Simulation summary

rhombohedral Li2TaVSe6 in R3, #146 was studied in PBEsol, where its heat of formation equals -0.71 eV atom⁻¹.

Within SCAN, BaPbTi2O6 in P4mm (remark: doubtful: it includes the strain energy of another functional's geometry) is found to have a heat of formation of -3.02 eV atom⁻¹.

Within PBE+U, rhombohedral Sr3ScFeO6 in R-3c, #167 is found to have a heat of formation of -3.02 eV atom⁻¹.

ZnAl2S2Se2 in Cmm2 was studied in SevenNet-0+D3(BJ) (machine-learned potential), where its heat of formation equals -0.96 eV atom⁻¹.